dimerized Si(100) (2×1) fully covered by OH/H pairs, one per dimer, with the OH groups in line along one side of the row, surface Si atom (bonded to O and 2 Si, and to O of the adsorbate; 1.5 Å below the adsorbate-free surface's top heavy atom) beside reacted COS (inserted into a surface Si-Si bond), surface concentration Γ = 0.85 nm⁻² by HSE06 ΔSCF on r²SCAN+rVV10 geometries (remark: its lab check passed, but had no case like this; the surface is metastable, as it has a lower form; other products may be lower) → core-level Si 2p3/2 binding energy (from the vacuum level of the adsorbate-free surface, calibrated to one measured line) 105.52 eV, core-level Si 2p3/2 binding-energy shift (relative to the substrate's own line) 1.83 eV
adsorbate-free (100) surface of Si0.5Ge0.5 with p(2×2)-ordered tilted dimers, surface Si atom (bonded to Si and 2 Ge, and to P of the adsorbate; 0.7 Å below the adsorbate-free surface's top heavy atom) beside intact adsorbed PH3, surface concentration Γ = 0.82 nm⁻² by PBEsol ΔSCF on r²SCAN+rVV10 geometries (remark: its lab check passed, but had no case like this; one random arrangement of the alloy) → core-level Si 2p3/2 binding energy (from the vacuum level of the adsorbate-free surface, calibrated to one measured line) 104.71 eV, core-level Si 2p3/2 binding-energy shift (relative to the substrate's own line) 0.42 eV
β-Si3N4(0001) surface with 6.0 F and 6.0 NH per nm², surface Si atom (bonded to 3 N, and to N of the adsorbate; 1.2 Å below the adsorbate-free surface's top heavy atom) beside reacted Zr(NMe2)4 (split into C6H18FN3Zr (with F from the slab, with no bond to the surface) and C2H6N (on Si)), surface concentration Γ = 0.67 nm⁻² by PBEsol ΔSCF on r²SCAN+rVV10 geometries (remark: its lab check passed, but had no case like this; other products may be lower) → core-level Si 2p3/2 binding energy (from the vacuum level of the adsorbate-free surface, calibrated to one measured line) 106.54 eV, core-level Si 2p3/2 binding-energy shift (relative to the substrate's own line) -0.09 eV